First-principles data

Formula & Space group & System & Functional & Remark & Result & measured \\
\hline
YZrSb & #139 & neutral $\mathrm{V_{Y}}$, simulation box of 30 atoms & r²SCAN & - & density of states within about 0.4 eV of the Fermi energy 0.892 states/eV per atom & - \\
(11-20) MgLaPt$_{2}$Al$_{2}$ surface & #164 & 8.8 Å thick & MGGAC & - & density of states within about 0.2 eV of the Fermi energy 0.579 states/eV per atom & - \\
L-LiTa$_{3}$O$_{8}$ & - & - & r²SCAN+rVV10 & - & electron effective mass m* 1.79 m_e & - \\
SrPtTeO6 & P312 & neutral Sr interstitial, 27-atom cell & LDA & - & theoretical width of the largest electronic gap close to E$_{F}$ 0.999 eV; theoretical electronic gap between occupied and empty levels 0.999 eV & - \\
A15 Mo3Pt & Pm-3n & - & r²SCAN & - & unit-cell edge length a 4.990 angstrom; mass density 12.91 g/cm³; mean nearest-neighbour (NN) spacing 2.569 angstrom; average distance between Pt and its 12 nearest neighbours 2.789 angstrom & a = 4.989 Å (A15) \\
BeZn$_{3}$Te$_{3}$S & #160 & - & r²SCAN & - & average volume per atom 24.4 Å^3/atom & - \\
Zr$_{2}$TaTe$_{6}$ & #12 & two-dimensional (2D) nanosheet, number of layers: 2 & MS1 & - & work function Φ 4.71 eV & - \\
Li2AlGaSe4 & Pc & - & PBEsol & - & average distance between Se and its 4 nearest neighbours 2.476 angstrom & - \\
(100) La$_{3}$Cu surface & #62 & 3.5 Å thick & WC & - & theoretical bandgap 0.00 eV & - \\
YTiGe & I4/mmm & (100) surface, 4.0 Å film & r²SCAN+rVV10 & doubtful: it includes the strain energy of another functional's geometry & γ$_{surf}$ 1.70 J m-2 & - \\
Ga7P2Sb5 & Cm & - & optB88-vdW & - & theoretical electronic gap between occupied and empty levels 0.000 eV & - \\
WIr2Ga & - & (110) film, about 10 Å thick & HSE06 & - & theoretical bandgap 0.00 eV & - \\
Sr2MoWO6 & C2/m & - & PBEsol & doubtful & mean nearest-neighbour (NN) spacing 2.118 angstrom & - \\
In$_{2}$AlAs$_{2}$Sb & #8 & - & TASK & doubtful & m$_{h}$* (harmonic average over directions) 0.168 m_e & - \\
scrutinyite (plumbic oxide) & - & - & HSE06 & - & theoretical width of the largest electronic gap close to E$_{F}$ 0.221 eV; theoretical electronic gap between occupied and empty levels 0.221 eV & PbO2 (β, P42/mnm): optical gap 1.7 eV \\
CuAg3Si2Se6 & P1 & - & PBEsol & - & heat of formation -0.21 eV atom⁻¹ & - \\
BaBi$_{2}$O$_{4}$ & #166 & two-dimensional (2D) nanosheet, number of layers: 2 & r²SCAN+D3(BJ) & - & electron affinity 2.04 eV & - \\
Ti2TaSn & P4/mmm & (110) surface, 9.6 Å film & r²SCAN & - & density of states within about 0.2 eV of the Fermi energy 1.047 states/eV per atom & - \\
CrPd$_{8}$ & #139 & - & PBEsol & - & net magnetic moment μ 0.24 μB/atom & - \\
Ta4Pd & P-1 & - & EAM (force field) & - & G$_{H}$ 60.01 GPa; Young's modulus E in the Hill approximation 161.7 GPa; stiffness matrix element C11 256.8 GPa; stiffness matrix element C12 123.7 GPa; stiffness matrix element C13 151.3 GPa; stiffness matrix element C33 222.5 GPa & - \\
TaW$_{2}$MoN$_{4}$ & #187 & $\mathrm{O_{N}}$ (next to 3 Mo and 3 W), substituted fraction x = 1/16 & PBEsol & - & density of states within about 0.4 eV of the Fermi energy 0.341 states/eV per atom & - \\
CaScSb & I4/mmm & (100) surface, 4.5 Å film & PBEsol & - & density of states within about 0.2 eV of the Fermi energy 2.042 states/eV per atom & - \\
Mg7In & Fm-3m & Sn substituting for In, 1 in 8 & BEEF-vdW & doubtful & energy of substitution -0.10 eV & - \\
In$_{4}$NAs$_{2}$Sb & #160 & neutral $\mathrm{In_{As}}$ (site 1 of 2), supercell size: 32 atoms, reference: pure elements & LDA & doubtful: it includes the strain energy of another functional's geometry & formation enthalpy 1.53 eV & - \\